Computed values

At the revPBE+D3(BJ) level, the Bi₂O₂Se(101) surface (I4/mmm) (11.1 Å film) shows an electron affinity of 2.85 eV.
At the WC level, the BCT-ZnO(100) surface (8.3 Å film) (remark: doubtful: it includes the strain energy of another functional's geometry) shows a surface energy of 0.84 J/m².
According to WC, ZnMg₃KAsO₃ (Amm2) has an energy of formation of -1.57 eV per atom.
At the PBEsol level, a (100)-cut slab of TiSi (about 10 Å thick, with V for the outermost Si) shows a work function of 3.94 eV.